Computed values

DFT (r2SCAN) predicts that BiRhWO6 [P3, #143] has a ρ_calc of 8.35 g/cm³ and an energy relative to competing phases of 54 meV atom⁻¹.
r2SCAN+rVV10 predicts that MgIn4Te4 [C2/m] has a ρ_calc of 5.72 g/cm³, an energy relative to competing phases of 70 meV atom⁻¹ and an E_coh of 2.94 eV per atom.
r2SCAN+rVV10 predicts that CsNi25Sn5Te10 [P4/mmm] has a ρ_calc of 8.07 g/cm³, an energy relative to competing phases of 11 meV atom⁻¹, an E_coh of 4.29 eV per atom and a total density of states (TDOS) at EF of 0.50 per eV per atom.
DFT (r2SCAN) gives Ta3Au2C2 [R-3m] a ρ_calc of 16.11 g/cm³, an energy relative to competing phases of 18 meV atom⁻¹, an E_coh of 7.05 eV per atom and a total density of states (TDOS) at EF of 0.52 per eV per atom.
DFT (r2SCAN) predicts that EuThSe2 [R-3m, #166] has a ρ_calc of 8.36 g/cm³, an energy relative to competing phases of 48 meV atom⁻¹, an E_coh of 5.27 eV per atom and a total density of states (TDOS) at EF of 0.57 per eV per atom.
DFT (r2SCAN) gives InB4O6 [R-3, #148] a ρ_calc of 3.12 g/cm³, an energy relative to competing phases of 121 meV atom⁻¹ and an E_coh of 6.21 eV per atom.
DFT (r2SCAN) gives Y2Ni2O7 [P-1, #2] a ρ_calc of 4.61 g/cm³, an energy relative to competing phases of 306 meV atom⁻¹ and an E_coh of 5.39 eV per atom.
DFT (r2SCAN) gives CsNa2P11 [R32, #155] a ρ_calc of 2.25 g/cm³, an energy relative to competing phases of 15 meV atom⁻¹ and an E_coh of 3.20 eV per atom.
DFT (r2SCAN) predicts that MgAlGeN3 [Cc, #9] has a ρ_calc of 4.07 g/cm³, an energy relative to competing phases of 3 meV atom⁻¹ and an E_coh of 4.95 eV per atom.
DFT (r2SCAN) predicts that Ni4In3SnO12 [R3] has a ρ_calc of 6.91 g/cm³, an energy relative to competing phases of 65 meV atom⁻¹ and an E_coh of 4.60 eV per atom.
DFT (r2SCAN) gives LiAgF4 [I4/mcm] a ρ_calc of 4.52 g/cm³, an energy relative to competing phases of 31 meV atom⁻¹ and an E_coh of 3.17 eV per atom.
DFT (r2SCAN) predicts that Cs3Ta2As4O12Cl [P2_1/m, #11] has a ρ_calc of 4.73 g/cm³, an energy relative to competing phases of 24 meV atom⁻¹ and an E_coh of 5.03 eV per atom.